First-principles data

compound	symmetry	case	functional	result
IrPdGe (100) surface	P4/nmm	7.8 Å thick film	GGA-PBEsol	density of states within about 0.2 eV of the Fermi level 0.698 states/eV per atom
SnSiO₄ (100) surface	P4̄2₁m	4.5 Å thick film	HSE06@PBE	ionization energy 9.33 eV